At the r2SCAN+rVV10 level, the band of the Hf-O stretch of OH bonded to two Hf (mixed with the skeletal bend at Hf bonded to three Cl and two O; one mode per cell) at the reacting site after the step Hf-O-H* + HfCl4 → Hf-O-HfCl3* + HCl (earlier: HfCl4 binds at O-H and loses Cl as HCl, then H2O replaces the grafted group's Cl with OH, releasing HCl (three times)) on α-cristobalite SiO2(101) with 4.9 single silanols per nm² (1.6 nm² cell) (remark: not checked against measurements; the product may have lower forms) shows an infrared intensity (per cell, field normal to the surface) of 0.6 km/mol.